{"compound": "orthorhombic AsCd2Cs4Mg2P3", "space_group": "No. 42", "method": "DFT (PBEsol)", "conduction-band effective mass [m_e]": 0.24}
{"compound": "monoclinic Mg2Pb4S3Se3", "space_group": "No. 12", "method": "DFT (PBEsol)", "remark": "doubtful", "conduction-band effective mass [m_e]": 0.21}
{"compound": "Cs2BrClF4", "space_group": "P2/m", "method": "DFT-LDA", "conduction-band effective mass [m_e]": 3.19}
{"compound": "monoclinic K2S4SnTh", "space_group": "No. 10", "method": "WC", "conduction-band effective mass [m_e]": 0.92}
{"compound": "rhombohedral AlIn2N5Sc2", "space_group": "No. 166", "method": "DFT (PBEsol)", "conduction-band effective mass [m_e]": 0.43}
{"compound": "monoclinic Ag2BaSe3Sr", "space_group": "No. 8", "method": "r²SCAN+D3(BJ)-ATM", "conduction-band effective mass [m_e]": 0.20}
{"compound": "NaAlP2S6", "space_group": "C2", "method": "r²SCAN+D3(BJ)", "conduction-band effective mass [m_e]": 0.61}
{"compound": "tetragonal BiOSe", "space_group": "No. 139", "method": "SCAN+rVV10", "conduction-band effective mass [m_e]": 0.27}
{"compound": "orthorhombic Ga3HfIr3Mg3Ti2", "space_group": "No. 44", "method": "revTPSS", "remark": "doubtful", "conduction-band effective mass [m_e]": 2.14}
{"compound": "CaMgSe2", "space_group": "R-3m", "method": "r2SCAN meta-GGA", "conduction-band effective mass [m_e]": 0.43}
{"compound": "monoclinic KPS", "space_group": "No. 11", "method": "HSE06 hybrid DFT", "conduction-band effective mass [m_e]": 0.40}
{"compound": "rhombohedral AlPSZn", "space_group": "No. 160", "method": "TASK", "conduction-band effective mass [m_e]": 0.37}
{"compound": "BaSrScTaO6", "space_group": "Cm", "method": "r2SCAN meta-GGA", "conduction-band effective mass [m_e]": 0.65}
{"compound": "monoclinic Ga2SSe2", "space_group": "No. 8", "method": "r²SCAN+D4", "conduction-band effective mass [m_e]": 0.27}
{"compound": "orthorhombic ordered Al0.75In0.25O", "space_group": "No. 38", "method": "HISS", "conduction-band effective mass [m_e]": 0.88}
{"compound": "Na2MgSiTe4", "space_group": "I-42m", "method": "LDA+SOC", "conduction-band effective mass [m_e]": 0.32}
{"compound": "TlLiCu2Br4", "space_group": "I222", "method": "r2SCAN meta-GGA", "conduction-band effective mass [m_e]": 1.03}
{"compound": "monoclinic Au2O6ScY", "space_group": "No. 10", "method": "AM05", "remark": "doubtful: the gap is so narrow that the bands may be inverted", "conduction-band effective mass [m_e]": 2.98}
{"compound": "monoclinic Ga2Li2SeTe3", "space_group": "No. 5", "method": "vdW-DF-cx", "conduction-band effective mass [m_e]": 0.23}
{"compound": "GaAlTe2", "space_group": "Pnma", "method": "DFT (PBEsol)", "conduction-band effective mass [m_e]": 0.25}
{"compound": "monoclinic BiK2S4Y", "space_group": "No. 10", "method": "AM05", "conduction-band effective mass [m_e]": 0.42}
{"compound": "tetragonal Al2AsBP2", "space_group": "No. 119", "method": "r²SCAN+D3(BJ)", "conduction-band effective mass [m_e]": 0.34}
{"compound": "monoclinic H2PbRb", "space_group": "No. 5", "method": "HSE06 hybrid DFT", "conduction-band effective mass [m_e]": 0.36}
{"compound": "rhombohedral AlAs4In4Sb", "space_group": "No. 160", "method": "r2SCAN meta-GGA", "remark": "doubtful: the gap is so narrow that the bands may be inverted", "conduction-band effective mass [m_e]": 0.02}
{"compound": "In5Ga2P7", "space_group": "R3m", "method": "DFT (PBEsol)", "conduction-band effective mass [m_e]": 0.07}
{"compound": "Mg2CdZnTe4", "space_group": "Cm", "method": "BEEF-vdW", "conduction-band effective mass [m_e]": 0.13}
{"compound": "InGaY2N4", "space_group": "R3m", "method": "r²SCAN+rVV10+SOC", "conduction-band effective mass [m_e]": 0.16}
{"compound": "tetragonal Ag2MgSe4Zr", "space_group": "No. 121", "method": "HSE06 hybrid DFT", "remark": "doubtful", "conduction-band effective mass [m_e]": 1.05}
{"compound": "monoclinic Ba2Li2S2Se3Zr", "space_group": "No. 12", "method": "r2SCAN meta-GGA", "conduction-band effective mass [m_e]": 0.58}
{"compound": "AgHg2AlSe2S2", "space_group": "Cm", "method": "r2SCAN meta-GGA", "conduction-band effective mass [m_e]": 0.12}
{"compound": "SnSiO4", "space_group": "P2/c", "method": "WC", "conduction-band effective mass [m_e]": 0.28}
{"compound": "monoclinic Ga4SSe2Te", "space_group": "No. 6", "method": "DFT-LDA", "remark": "doubtful", "conduction-band effective mass [m_e]": 0.20}